| crystal | method | E − E_start [eV] |
|---|---|---|
| Si: silicon with 2 C and 1 O added, and 1 Si removed, structure 9e3b41 | PBEsol | -0.35 |